{"compound": "α-cristobalite SiO₂(101) surface with 4.9 single silanol groups per nm²", "system": "Ta atom (in C6H21HfN3O4Ta; bonded to 4 O, and to 2 O of the surface) of the adsorbed product of the step Ta-O-H* + Hf(NMe2)4 → Ta-O-Hf(NMe2)3* + HNMe2 (earlier: TaCl5 binds at O-H and loses Cl as HCl, then H2O replaces the grafted group's Cl with OH, releasing HCl (four times)), at a coverage of 0.61/nm²", "method": "r2SCAN ΔSCF on r2SCAN+rVV10 geometries", "remark": "its lab check passed, but had no case like this; its calibration, in a metal, may not carry over; the product may have lower forms; less sure, as electrons probably drifted into a level that the hole pulls down; less sure for a transition metal in a compound", "Ta 4f7/2 BE (vs. E_vac of the adsorbate-free surface, one-point calibration to experiment) [eV]": 31.82}
{"compound": "pristine Ta(110)", "system": "surface Ta atom (bonded to H and 10 Ta; level with the adsorbate-free surface's top heavy atom; one of 2 alike) beside reacted EtOH (split into C2H5O (on Ta) and H (on Ta)), at a coverage of 0.81/nm²", "method": "RPBE ΔSCF on r2SCAN+rVV10 geometries", "remark": "other products may be lower", "binding energy Eb of the tantalum 4f7/2 level with respect to the Fermi energy after calibration to one experimental line [eV]": 22.00, "ΔBE(Ta 4f7/2) vs. the substrate peak [eV]": 0.44}
{"compound": "clean, distorted cubic TaN(100) surface", "system": "surface Ta atom (bonded to 5 N, and to S of the adsorbate; 0.6 Å below the adsorbate-free surface's top heavy atom; one of 2 alike) beside reacted H2S (split into SH (on Ta) and H (on Ta)), at a coverage of 0.65/nm²", "method": "r2SCAN ΔSCF on r2SCAN+rVV10 geometries", "remark": "its lab check passed, but had no case like this; the thin slab distorts; the surface is metastable, as it has a lower form; the slab is probably too thin, so it may be 0.4 eV off; its calibration, in a metal, may not carry over; other products may be lower", "binding energy Eb of the tantalum 4f7/2 level with respect to the Fermi energy after calibration to one experimental line [eV]": 23.75}
{"compound": "bare C54-TiSi2(001)", "system": "Ta atom (in C12H29N3Ta; bonded to 3 N, and to 2 Si and Ti of the surface) of reacted Ta(NtBu)(NEt2)3 (split into C12H29N3Ta (on Si and Ti) and C4H10N (on Si and Ti)), coverage 0.64 per nm²", "method": "PBEsol ΔSCF on r2SCAN+rVV10 geometries", "remark": "its lab check passed, but had no case like this; the thin slab distorts; the surface is metastable, as it has a lower form; its calibration, in a metal, may not carry over; other products may be lower; less sure for a transition metal in a compound", "binding energy Eb of the tantalum 4f7/2 level with respect to the Fermi energy after calibration to one experimental line [eV]": 23.10}
{"compound": "gaseous pentaethoxotantalum (Ta(OEt)5)", "system": "Ta atom (bonded to 5 O), free molecule", "method": "PBEsol ΔSCF on r2SCAN+rVV10 geometries", "remark": "its lab check passed, but lacked some of these elements; its calibration, in a metal, may not carry over; less sure for a transition metal in a compound", "Ta 4f7/2 XPS binding energy on the vacuum scale with single-line experimental calibration [eV]": 30.62}
{"compound": "clean RuAl(110) slab", "system": "Ta atom (in C8H24N4Ta; bonded to 4 N, and to 2 Ru and 2 Al of the surface) of reacted Ta(NMe2)5 (split into C8H24N4Ta (on Al and Ru), C2H5N (on Al and Ru) and H (on Ru)), at a coverage of 1.00/nm²", "method": "PBEsol ΔSCF on r2SCAN+rVV10 geometries", "remark": "its lab check passed, but had no case like this; its calibration, in a metal, may not carry over; other products may be lower; less sure for a transition metal in a compound", "binding energy Eb of the tantalum 4f7/2 level with respect to the Fermi energy after calibration to one experimental line [eV]": 23.63}
{"compound": "bare Ru(0001)", "system": "Ta atom (in C8H24N4Ta; bonded to 4 N, and to 3 Ru of the surface) of the adsorbed product of the step Ta(NMe2)5 → Ta(NMe2)4* + NMe2*, coverage 0.99 per nm²", "method": "RPBE ΔSCF on r2SCAN+rVV10 geometries", "remark": "its lab check passed, but had no case like this; its calibration, in a metal, may not carry over; the product may have lower forms; less sure for a transition metal in a compound", "binding energy Eb of the tantalum 4f7/2 level with respect to the Fermi energy after calibration to one experimental line [eV]": 23.76}
{"compound": "pristine Mo(110)", "system": "Ta atom (in C8H24N4Ta; bonded to 4 N, and to Mo of the surface) of the adsorbed product of the step Ta(NMe2)5 → Ta(NMe2)4* + NMe2*, at a coverage of 0.89/nm²", "method": "PBEsol ΔSCF on r2SCAN+rVV10 geometries", "remark": "its lab check passed, but had no case like this; its calibration, in a metal, may not carry over; the product may have lower forms; less sure for a transition metal in a compound", "binding energy Eb of the tantalum 4f7/2 level with respect to the Fermi energy after calibration to one experimental line [eV]": 23.64}
{"compound": "amorphous Al₂O₃ bearing 7.2 OH groups per square nanometer", "system": "Ta atom (bonded to 5 Cl, and to O of the surface) of intact adsorbed TaCl5, at a coverage of 0.90/nm²", "method": "PBEsol ΔSCF on r2SCAN+rVV10 geometries", "remark": "its lab check passed, but had no case like this; one small patch, and a learned potential made the glass; the surface is metastable, as it has a lower form; its calibration, in a metal, may not carry over; a bond of the surface opens; less sure for a transition metal in a compound", "Ta 4f7/2 BE (vs. E_vac of the adsorbate-free surface, one-point calibration to experiment) [eV]": 30.61}
{"compound": "InGaZnO₄ (amorphous, bare surface)", "system": "Ta atom (bonded to 5 Cl, and to O of the surface) of intact adsorbed TaCl5, at a coverage of 0.86/nm²", "method": "PBEsol ΔSCF on r2SCAN+rVV10 geometries", "remark": "its lab check passed, but had no case like this; one small patch, and a learned potential made the glass; partly dissociated, with a bond stretched by over 18%; its calibration, in a metal, may not carry over; a bond of the surface opens; less sure, as electrons probably drifted into a level that the hole pulls down; less sure for a transition metal in a compound", "Ta 4f7/2 BE (vs. E_vac of the adsorbate-free surface, one-point calibration to experiment) [eV]": 32.11}